Simulation summary

Q: What does RPBE//rev-vdW-DF2 give for MoO2(acac)2 adsorbed on Mo(110) precovered with 11.4 Si per nm² (1.75 nm² cell, acac: acetylacetonate) (remark: the same calculation in rev-vdW-DF2 missed its lab check on clean surfaces; an adsorbed state may be short-lived; it binds differently on the clean surface)?
A: The change in adsorbate binding energy from the clean surface (positive = weakened, negative = strengthened) is 1.12 eV.

Task: estimate the RPBE//rev-vdW-DF2 result for HF* on O-precovered Ru(0001), 9.8 O nm⁻² (A = 1.02 nm²) (remark: the same calculation in rev-vdW-DF2 missed its lab check on clean surfaces; it binds differently on the clean surface).
Answer: change in adsorbate binding energy from the clean surface (positive = weakened, negative = strengthened) -0.04 eV